Simulation summary

Task: estimate the revTPSS result for TaWO3 (Cm).
Answer: density of states within about 0.4 eV of the Fermi energy 0.308 states/eV per atom

Q: What does rSCAN give for HfN2W (P-6, hexagonal)?
A: The density of states within about 0.4 eV of the Fermi energy is 0.151 states/eV per atom.

Task: estimate the PBEsol result for neutral boron in an interstitial position (B_i) in 4H-Cu (supercell of 36 atoms).
Answer: density of states within about 0.4 eV of the Fermi energy 0.311 states/eV per atom

Task: estimate the LDA result for substitutional lead on the aluminum site (PbAl) (site 2 of 3) in Al5As6In (P-3m1, trigonal) (20% Pb doping).
Answer: density of states within about 0.4 eV of the Fermi energy 0.337 states/eV per atom

Q: What does PBEsol give for a neutral carbon antisite on the silicon site (CSi) (next to 2 C) in CSi5 (Imm2, orthorhombic) (supercell of 30 atoms)?
A: The density of states within about 0.4 eV of the Fermi energy is 0.110 states/eV per atom.

Q: What does PBEsol give for NiCoPd6 (P4/mmm)?
A: The density of states within about 0.4 eV of the Fermi energy is 1.468 states/eV per atom, the degree of spin polarisation around EF is -46.84 % and the largest on-site spin moment is 2.037 μ_B.

Task: estimate the PBE result for BCoW (Pnma, orthorhombic).
Answer: density of states within about 0.4 eV of the Fermi energy 0.429 states/eV per atom

Task: estimate the optB88-vdW result for a neutral Si vacancy (next to 3 Mo, 2 Nb and 9 Si) in Nb2MoSi6 (C222) (36-atom cell).
Answer: density of states within about 0.4 eV of the Fermi energy 0.353 states/eV per atom

Q: What does PBE give for HfN6Zr5 (P-6m2, hexagonal)?
A: The density of states within about 0.4 eV of the Fermi energy is 0.274 states/eV per atom.

Task: estimate the AM05 result for a neutral Si-on-C antisite (next to 3 Si and 1 W) in WSiC2 (P63mc) (32-atom cell).
Answer: density of states within about 0.4 eV of the Fermi energy 0.438 states/eV per atom

Q: What does LDA give for substitutional phosphorus on the nitrogen site (PN) in NZr (P6_3/mmc, hexagonal) (25% P doping)?
A: The density of states within about 0.4 eV of the Fermi energy is 0.243 states/eV per atom.

Q: What does optB88-vdW give for substitutional indium on the tin site (InSn) in SnTe4W (P-6m2, hexagonal) (1/4 substitution)?
A: The density of states within about 0.4 eV of the Fermi energy is 0.405 states/eV per atom.